DFT results

crystal  symmetry  method  theoretical band gap [eV]
Ba1 Se4 Si1 Sr1  No. 11  hybrid DFT (HSE06)  3.08
Cr1 O4 Rb1 Sn1  No. 6  hybrid DFT (HSE06)  4.18
KHg2ZnF8  P-1  hybrid DFT (HSE06)  0.00
Li3PaBr8  R-3m  r2SCAN+rVV10  1.43
PtAu14In  Amm2  DFT (r2SCAN)  0.00
TlFe2SnCl8  P1  hybrid DFT (HSE06)  1.95
Co3 K2 Se4  No. 69  hybrid DFT (HSE06)  1.91
C2 Ta1 Y1  No. 166  hybrid DFT (HSE06)  0.00
Pa1 Se3 Tl1  No. 148  hybrid DFT (HSE06)  1.40
Cu2 O4 Zn1  No. 88  hybrid DFT (HSE06)  1.70
Ag1 Br6 Li1 Pb2  No. 146  hybrid DFT (HSE06)  4.06
K2Be2AmF8  R-3m  hybrid DFT (HSE06)  2.46
Ba1 Bi1 N1 Sr2  No. 123  hybrid DFT (HSE06)  0.44
Fr2KBr3  P-3m1  hybrid DFT (HSE06)  5.10
C22H26N4O4  No. 2  hybrid DFT (HSE06)  5.22
Cl5 Hg2 Pa1  No. 139  hybrid DFT (HSE06)  0.00